DFT results

optB88-vdW//r2SCAN+rVV10 predicts that the reaction C2H3O2* → CH3* + CO2 at a full inhibitor layer of acetic acid (bound by AcOH → C2H3O2* + ½ H2; 7.4 per nm²) on clean (110) facet of W (cell footprint 1.48 nm²) (remark: r2SCAN+rVV10 missed its lab check on layers' densities and losses) has a reaction energy ΔE, products in the adsorbed state of 3.05 eV, a ΔE_rxn to the separated products of 2.83 eV and a product desorption energy of -0.22 eV.

optB88-vdW//rev-vdW-DF2 predicts that H atom transfer from adsorbed CH2CHCHC to the Si-terminated NbSi2(10-12) surface, leaving CHCHCHC* (remark: the same calculation in rev-vdW-DF2 missed its lab check) has an intrinsic activation energy of the surface step, from the adsorbed reactant of 0.78 eV.

r2SCAN+rVV10 gives the band of the rock of CH2 bonded to C and Si (mixed with the symmetric Si-O stretch of O bonded to C and Si; 2 modes per cell) at the reacting site after the step Si-H* + Si(nPr)(OMe)3 → Si-Si(nPr)(OMe)2* + MeOH on H-terminated Si(100)-(2×1) (one H per dimer atom) (cell covering 1.2 square nanometres) (remark: the product may have lower forms) a lowest harmonic frequency in the band of 672 cm^-1 and a ν̃_harm of the band's highest-wavenumber component of 701 cm^-1.

HSE06 on r2SCAN geometries gives an O atom (bonded to 2 In, 1 Ga and 1 Zn; 2.43 Å from the defect) at interstitial H (charge +1; as a hydroxyl; nearest metals Zn at 2.4 Å, Zn at 2.4 Å, In at 2.5 Å, Ga at 2.6 Å and Ga at 2.9 Å) in amorphous InGaZnO4 (cooled at 3 K/ps) (remark: such values missed their lab check; a learned potential made the glass; includes a lasting rearrangement of the glass) an oxygen-17 quadrupolar coupling C_Q of -1.86 MHz.

r2SCAN-D4//ωB97X-D3(BJ) gives the gas-phase dissociative ionization e⁻ + GeMe2I2 → GeMe2I + I⁺ + 2 e⁻ (remark: not checked against measurements) a thermochemical reaction threshold ΔE(0 K) of 13.22 eV.

hybrid DFT (HSE06) predicts that AlN (wurtzite), Zn content 25% and W content 8.33% of cation sites (zero pressure, one Al32Zn12W4N48 SQS) (remark: not checked against measurements) has an a-axis length of 3.181 Å and a unit-cell dimension along the c axis of 5.081 Å.

r2SCAN+rVV10 gives AlN (wurtzite), Zn content 4.17% and V content 2.08% of cation sites (stress-free, one Al45Zn2VN48 SQS, homogeneous ferroelectric reversal along the path through the layered-hexagonal nonpolar reference) (remark: this method missed its lab check; real films switch at far lower fields) an ideal coercive field from the steepest point of the switching energy profile, forward of 29.6 MV/cm and an E_c,int from the path's maximum slope, backward direction of 29.5 MV/cm.

DFT-PBEsol predicts that migration of the Ti_Hf–V_Hf pair in baddeleyite-type HfO2 (path: the lowest for long-range travel along one line, charge -4) (remark: a rival form or path lies close; not checked against measurements) has a minimum eigenvalue of ΔP_ij = P_ij(saddle) − ⟨P_ij(ground state)⟩, averaged over orientations, P being the elastic dipole tensor (positive for expansion) of -5.2 eV, a middle eigenvalue of ΔP = P_saddle − ⟨P_ground state⟩, with ⟨ ⟩ the average over orientations (positive for lattice expansion) of 5.3 eV and a largest eigenvalue of ΔP_ij = P_ij(saddle) − ⟨P_ij(ground state)⟩ averaged over orientations (positive for lattice expansion) of 9.5 eV.

harmonic transition-state theory on optB88-vdW//rev-vdW-DF2 gives the formation of 2 O* from surface-bound O2 on the (0001) facet of Ru with an adlayer of 1.9 acetylacetonate ligands per nm² (1.59 nm² cell, acac: acetylacetonate) (remark: the same calculation in rev-vdW-DF2 missed its lab check on clean surfaces' barriers; any barrier to entering the layer is left out; no saddle, as the path falls straight to the products) a log10(s_r) at 300 °C, with s_r the reactive sticking coefficient without blocking by the layer of 0.0.

DFT (r2SCAN) gives the Si-F pair (Si on Cu's site and F on Cu's site) in Cu (space group Fm-3m) (108-site supercell, 4.34 Å apart, on lattice sites 4.37 Å apart, sharing 1 host neighbour) a minimum F-Cu distance of 2.23 Å and a displacement of F from the ideal lattice site of 0.40 Å.

HSE06 on r2SCAN geometries gives an O atom (bonded to 2 In and 2 Zn; 3.37 Å from the defect) at interstitial H (charge -1; as a hydroxyl; nearest metals Zn at 2.3 Å, Zn at 2.5 Å, Zn at 2.7 Å, In at 2.7 Å and In at 2.8 Å) in amorphous mixed oxide of indium, gallium and zinc in the atomic proportions 4:2:3 (remark: such values missed their lab check; a learned potential made the glass; it may ionize in a larger cell; metals trap two of the electrons, and in HSE06 such forms are almost never as stable as charge +1) an oxygen-17 quadrupolar coupling C_Q of 2.96 MHz.

hybrid DFT (HSE06) gives oxygen vacancy in amorphous gallium–zinc oxide (Ga:Zn atomic ratio 1:2) (averaged over samples, E_F at the CBM, relative to ½O2) (remark: a learned potential made the glass; not checked against measurements) a minimum formation energy among the sites for charge +2 of 3.10 eV and a minimum formation energy among the sites for charge 0 of 2.82 eV.